Q: What does r2SCAN give for Li2PbSiS4 in No. 121?
A: The electron density of states mass is 2.3 m_e, the effective density of conduction states at 300 K is 8.6e+19 per cm³, the distance to the next conduction band is 0.45 eV, the hole mass is 0.59 m_e, the hole density of states mass is 2.6 m_e and the effective density of valence states at 300 K is 1e+20 per cm³.

Q: What does r2SCAN+rVV10 give for Tl2AgNp3S8 in No. 8?
A: The electron density of states mass is 3.0 m_e, the effective density of conduction states at 300 K is 1.3e+20 per cm³, the distance to the next conduction band of its spin is 0.65 eV, the hole mass is 2.9 m_e, the hole density of states mass is 5.6 m_e and the effective density of valence states at 300 K is 3.3e+20 per cm³.

Q: What does r2SCAN give for K2UHfN4 in No. 10?
A: The electron density of states mass is 3.4 m_e, the effective density of conduction states at 300 K is 1.6e+20 per cm³, the distance to the next conduction band is 0.43 eV, the hole mass is 1.1 m_e, the hole density of states mass is 1.4 m_e and the effective density of valence states at 300 K is 4.1e+19 per cm³.

Q: What does r2SCAN+rVV10 give for Fr4CdBi2 in No. 166?
A: The electron density of states mass is 0.19 m_e, the effective density of conduction states at 300 K is 2.2e+18 per cm³, the distance to the next conduction band is 1.41 eV, the hole mass is 1.1 m_e, the hole density of states mass is 2.3 m_e and the effective density of valence states at 300 K is 8.8e+19 per cm³.

Q: What does r2SCAN give for erbium aluminum garnet (Er3Al5O12)?
A: The electron density of states mass is 1.0 m_e, the effective density of conduction states at 300 K is 2.6e+19 per cm³, the distance to the next conduction band is 0.28 eV, the hole mass is 3.2 m_e, the hole density of states mass is 5.1 m_e and the effective density of valence states at 300 K is 2.9e+20 per cm³.

Task: estimate the r2SCAN+U+rVV10 result for V3TeCl7 in No. 156.
Answer: electron density of states mass 19 m_e, effective density of conduction states at 300 K 2.1e+21 per cm³, distance to the next conduction band of its spin 0.00 eV, hole mass 49 m_e, hole density of states mass 22 m_e and effective density of valence states at 300 K 2.6e+21 per cm³

Q: What does r2SCAN+rVV10 give for C6HF3N4 in No. 19?
A: The electron density of states mass is 9.4 m_e, the effective density of conduction states at 300 K is 7.3e+20 per cm³, the distance to the next conduction band is 0.00 eV, the hole mass is 4.0 m_e, the hole density of states mass is 5.6 m_e and the effective density of valence states at 300 K is 3.3e+20 per cm³.

Q: What does r2SCAN give for Sr2VO3(PO4) in No. 8?
A: The electron density of states mass is 16 m_e, the effective density of conduction states at 300 K is 1.6e+21 per cm³, the distance to the next conduction band is 0.00 eV, the hole mass is 9.1 m_e, the hole density of states mass is 7.7 m_e and the effective density of valence states at 300 K is 5.4e+20 per cm³.

Q: What does r2SCAN give for Ga2Sn2S5 in No. 33?
A: The electron density of states mass is 1.8 m_e, the effective density of conduction states at 300 K is 6e+19 per cm³, the distance to the next conduction band is 0.00 eV, the hole mass is 0.70 m_e, the hole density of states mass is 1.6 m_e and the effective density of valence states at 300 K is 5e+19 per cm³.

Task: estimate the r2SCAN result for Yb2Si5N8 in Cc.
Answer: electron density of states mass 0.66 m_e, effective density of conduction states at 300 K 1.4e+19 per cm³, distance to the next conduction band 0.63 eV, hole density of states mass 44 m_e, effective density of valence states at 300 K 7.4e+21 per cm³ and distance to the next valence band 0.00 eV

Task: estimate the r2SCAN result for KCaAlF6 in No. 74.
Answer: electron density of states mass 0.58 m_e, effective density of conduction states at 300 K 1.1e+19 per cm³, distance to the next conduction band 1.53 eV, hole mass 16 m_e, hole density of states mass 15 m_e and effective density of valence states at 300 K 1.4e+21 per cm³

Q: What does r2SCAN+rVV10 give for Ca2TeAt2 in No. 164?
A: The electron density of states mass is 1.4 m_e, the effective density of conduction states at 300 K is 4.3e+19 per cm³, the distance to the next conduction band is 1.37 eV, the hole mass is 0.96 m_e, the hole density of states mass is 1.4 m_e and the effective density of valence states at 300 K is 4e+19 per cm³.